crystal	space group	functional	result
1T-Sc₂CCl₂	-	rev-vdW-DF2	V/N 17.9 A^3/atom
CaLi	Pm-3m	mBEEF	N(E) within ~0.2 eV of EF 0.922 states/eV per atom; average electron speed at the Fermi level 5.445 10⁵ m/s